Simulation summary

When a 4-atom Re cluster on monolayer MoS2 (unreacted with the surface) is calculated with PBEsol (remark: the same calculation in r2SCAN+rVV10 missed its lab check; rests on an intact structure that is metastable against reacting with the surface), the energy of the heaped or upright form less the flat-lying form is -1.67 eV. When In_4 on NH-terminated TiN(111), NH filling every site of the next N layer (non-reacted adsorption configuration) is calculated with r2SCAN+rVV10 (remark: this method missed its lab check; an idealized termination), the energy of the heaped or upright form less the flat-lying form is -0.12 eV. We ran rev-vdW-DF2 on a 5-atom In cluster on monolayer 1T-HfS2 (unreacted with the surface) (remark: the same calculation in r2SCAN+rVV10 missed its lab check; a larger cell may hold a lower, longer shape) and found that its energy of the heaped or upright form less the flat-lying form is 0.79 eV. We ran HSE06+D3(BJ)//r2SCAN+rVV10 on a 2-atom Ti cluster on β-Si3N4(10-10) with 4.5 NH2 and 4.5 NH per nm² (unreacted with the surface) (remark: the same calculation in r2SCAN+rVV10 missed its lab check; may include a change of the surface itself; rests on an intact structure that is metastable against reacting with the surface; the flat form isn't level) and found that its energy of the heaped or upright form less the flat-lying form is -0.23 eV. When iridium cluster (n = 6) on a bare monoclinic-phase ZrO2(-111) substrate (non-reacted adsorption configuration) is calculated with r2SCAN+rVV10 (remark: this method missed its lab check; the program warned about an electronic state), the energy of the heaped or upright form less the flat-lying form is -0.11 eV. When a 6-atom Pd cluster on bare rutile TiO2(110) (unreacted with the surface) is calculated with PBEsol (remark: the same calculation in r2SCAN+rVV10 missed its lab check; depends on the slab's thickness), the energy of the heaped or upright form less the flat-lying form is -0.72 eV. We ran PBEsol on Mg 6-atom cluster on the bare (001) face of tetragonal W2N (β-Mo2N-type) (non-reacted adsorption configuration) (remark: the same calculation in r2SCAN+rVV10 missed its lab check; a larger cell may hold a lower, longer shape; the surface is metastable, as it has a lower form) and found that its energy of the heaped or upright form less the flat-lying form is 1.37 eV. We ran r2SCAN+rVV10 on a 5-atom Fe cluster on bare AlN(10-10) (unreacted with the surface) (remark: this method missed its lab check) and found that its energy of the heaped or upright form less the flat-lying form is 0.77 eV. We ran PBEsol on a 6-atom Nb cluster on bare β-Mo2N(001) (unreacted with the surface) (remark: the same calculation in r2SCAN+rVV10 missed its lab check; rests on an intact structure that is metastable against reacting with the surface) and found that its energy of the heaped or upright form less the flat-lying form is 0.41 eV. When Zn_4 on hydroxylated m-HfO2(-111) (2.3 terminal and 2.3 bridging OH groups per nm²) (non-reacted adsorption configuration) is calculated with r2SCAN+rVV10 (remark: this method missed its lab check), the energy of the heaped or upright form less the flat-lying form is -0.14 eV. When Zn_6 cluster on monolayer MoTe2 (non-reacted adsorption configuration) is calculated with r2SCAN+rVV10 (remark: this method missed its lab check; a larger cell may hold a lower, longer shape), the energy of the heaped or upright form less the flat-lying form is 0.00 eV. We ran PBEsol on a 4-atom Al cluster on θ-TaN(0001) with a full layer of NH in the sites of the next N (non-reacted adsorption configuration) (remark: the same calculation in r2SCAN+rVV10 missed its lab check; rests on an intact structure that is metastable against reacting with the surface; an idealized termination) and found that its energy of the heaped or upright form less the flat-lying form is -0.70 eV. We ran PBEsol on Zn3/Cu(100) (non-reacted adsorption configuration) (remark: the same calculation in r2SCAN+rVV10 missed its lab check) and found that its energy of the heaped or upright form less the flat-lying form is 1.21 eV. When Re_4 cluster on hydroxylated α-Al2O3(0001) with 15.3 bridging OH groups per nm² (non-reacted adsorption configuration) is calculated with PBEsol (remark: the same calculation in r2SCAN+rVV10 missed its lab check; the flat form isn't level), the energy of the heaped or upright form less the flat-lying form is -0.18 eV. We ran PBEsol on rhodium cluster (n = 3) on a bare monoclinic-phase WO3(001) substrate (non-reacted adsorption configuration) (remark: the same calculation in r2SCAN+rVV10 missed its lab check; an atom lies within the surface; the flat form isn't level) and found that its energy of the heaped or upright form less the flat-lying form is 0.46 eV. When a 5-atom Co cluster on bare CoSi2(111), ending in a Si-Co-Si trilayer (unreacted with the surface) is calculated with RPBE (remark: the same calculation in r2SCAN+rVV10 missed its lab check; the flat form isn't level), the energy of the heaped or upright form less the flat-lying form is 2.21 eV. We ran r2SCAN+rVV10 on a 6-atom Sb cluster on α-cristobalite SiO2(101) with 2.4 OSiMe3 and 2.4 OH per nm² (unreacted with the surface) (remark: this method missed its lab check; may include a change of the surface itself; the flat form isn't level) and found that its energy of the heaped or upright form less the flat-lying form is -2.18 eV. When a 6-atom antimony nucleus on the clean GaAs(110) surface (non-reacted adsorption configuration) is calculated with HSE06+D3(BJ)//r2SCAN+rVV10 (remark: the same calculation in r2SCAN+rVV10 missed its lab check), the energy of the heaped or upright form less the flat-lying form is -0.50 eV. When a 4-atom Fe cluster on bare ZrN(100) (unreacted with the surface) is calculated with r2SCAN+rVV10 (remark: this method missed its lab check; its magnetic state differs between methods), the energy of the heaped or upright form less the flat-lying form is 0.84 eV. We ran r2SCAN+rVV10 on Mg4/Ta(110) (non-reacted adsorption configuration) (remark: this method missed its lab check; a larger cell may hold a lower, longer shape) and found that its energy of the heaped or upright form less the flat-lying form is 1.47 eV. We ran r2SCAN+rVV10 on Nb_6 on unpassivated Si(100) p(2×2) (buckled-dimer reconstruction) (non-reacted adsorption configuration) (remark: this method missed its lab check; an atom lies within the surface; rests on an intact structure that is metastable against reacting with the surface; the program warned about an electronic state; the flat form isn't level) and found that its energy of the heaped or upright form less the flat-lying form is 0.27 eV. When a 5-atom zinc nucleus on the clean NiAl(110) surface (non-reacted adsorption configuration) is calculated with r2SCAN+rVV10 (remark: this method missed its lab check; the flat form isn't level), the energy of the heaped or upright form less the flat-lying form is 0.79 eV. When Sb5/Ag(111) (non-reacted adsorption configuration) is calculated with r2SCAN+rVV10 (remark: this method missed its lab check), the energy of the heaped or upright form less the flat-lying form is 0.92 eV. We ran PBEsol on a 4-atom Re cluster on Pt(111) (unreacted with the surface) (remark: the same calculation in r2SCAN+rVV10 missed its lab check) and found that its energy of the heaped or upright form less the flat-lying form is 1.07 eV. When Zn_6 on the Ru(0001) surface with θ_H = 1 ML in fcc hollows (non-reacted adsorption configuration) is calculated with RPBE (remark: the same calculation in r2SCAN+rVV10 missed its lab check; a larger cell may hold a lower, longer shape; rests on an intact structure that is metastable against reacting with the surface), the energy of the heaped or upright form less the flat-lying form is 0.06 eV. We ran r2SCAN+rVV10 on a 4-atom Zn cluster on Mo(110) (unreacted with the surface) (remark: this method missed its lab check) and found that its energy of the heaped or upright form less the flat-lying form is 1.18 eV. When a 3-atom Ag cluster on W(110), with half a layer of O in threefold hollows (2×1) (unreacted with the surface) is calculated with r2SCAN+rVV10 (remark: this method missed its lab check), the energy of the heaped or upright form less the flat-lying form is 0.72 eV. When a 6-atom Sn cluster on bare TaC(100) (unreacted with the surface) is calculated with RPBE (remark: the same calculation in r2SCAN+rVV10 missed its lab check; a larger cell may hold a lower, longer shape), the energy of the heaped or upright form less the flat-lying form is 0.50 eV. When a 3-atom Ni nanocluster on the clean (10-10) face of wurtzite-type ZnO (non-reacted adsorption configuration) is calculated with rev-vdW-DF2 (remark: the same calculation in r2SCAN+rVV10 missed its lab check; rests on an intact structure that is metastable against reacting with the surface; the heaped form may be barely stable, or a saddle), the energy of the heaped or upright form less the flat-lying form is 1.04 eV. We ran r2SCAN+rVV10 on a 4-atom molybdenum nucleus on the clean IrO2(110) surface (non-reacted adsorption configuration) (remark: this method missed its lab check; may include a change of the surface itself; rests on an intact structure that is metastable against reacting with the surface; the thin slab distorts) and found that its energy of the heaped or upright form less the flat-lying form is 0.70 eV. We ran r2SCAN+rVV10 on a 3-atom Mg cluster on bare RuO2(110) (unreacted with the surface) (remark: this method missed its lab check; rests on an intact structure that is metastable against reacting with the surface; the slab's magnetism may be an artefact) and found that its energy of the heaped or upright form less the flat-lying form is 2.34 eV. We ran r2SCAN+rVV10 on Fe_2/h-BN monolayer (non-reacted adsorption configuration) (remark: this method missed its lab check) and found that its energy of the heaped or upright form less the flat-lying form is -0.07 eV.